Simulation summary

| formula | symmetry | case | theory | remark | result |
|---|---|---|---|---|---|
| BiInO3 | Pna21 | Sn on In's site, in the growth that favours it most | r2SCAN with HSE06 band edges | further charges may be stable | formation energy with Fermi level at valence band top (charge +1) -1.92 eV |
| SiO2 | C2221 | Al on Si's site | r2SCAN with HSE06 band edges | further charges may be stable | transition level above valence band (0/-1) 2.74 eV; transition level below conduction band (0/-1) 4.75 eV |